Task: estimate the HSE06 result for Gd<sub>7</sub>Cu<sub>16</sub>ZnO<sub>32</sub> (P1, triclinic).
Answer: E<sub>f</sub> -1.5 eV per atom

Q: What does r²SCAN give for K<sub>2</sub>MgTe<sub>2</sub> (Ibam, orthorhombic)?
A: The E<sub>f</sub> is -1.3 eV per atom.

Task: estimate the r²SCAN result for ZnSCl<sub>2</sub> (P1, triclinic).
Answer: E<sub>f</sub> -1.0 eV per atom

Q: What does HSE06 give for Na<sub>3</sub>Sr<sub>2</sub>LuW<sub>4</sub>Re<sub>2</sub>O<sub>24</sub> (I-4, tetragonal)?
A: The E<sub>f</sub> is -2.3 eV per atom.

Task: estimate the r2SCAN+rVV10 result for La<sub>3</sub>Cu<sub>3</sub>Bi<sub>4</sub> (I-43d, cubic).
Answer: E<sub>f</sub> -0.8 eV per atom

Q: What does r2SCAN+U give for Ba<sub>16</sub>LaCu<sub>7</sub>PaTe<sub>7</sub>O<sub>48</sub> (Cmmm, orthorhombic)?
A: The E<sub>f</sub> is -2.3 eV per atom.

Q: What does r²SCAN give for Nb<sub>3</sub>OsO (Im-3, cubic)?
A: The E<sub>f</sub> is -0.8 eV per atom.

Task: estimate the r²SCAN result for Au<sub>3</sub>Zn (I4/mmm, tetragonal).
Answer: E<sub>f</sub> -0.1 eV per atom

Task: estimate the r2SCAN+rVV10 result for GaAl<sub>5</sub>Sb<sub>4</sub>As<sub>2</sub> (P-4m2, tetragonal).
Answer: E<sub>f</sub> -0.3 eV per atom

Q: What does r²SCAN give for In<sub>2</sub>GaN<sub>3</sub> (Cc, monoclinic)?
A: The E<sub>f</sub> is -0.2 eV per atom.

Q: What does HSE06+D3 give for Rb<sub>11</sub>SbTe<sub>4</sub> (I4/m, tetragonal)?
A: The E<sub>f</sub> is -1.0 eV per atom.

Q: What does r2SCAN-L give for NbNi<sub>2</sub>Cu<sub>2</sub> (Cmcm, orthorhombic)?
A: The E<sub>f</sub> is -0.1 eV per atom.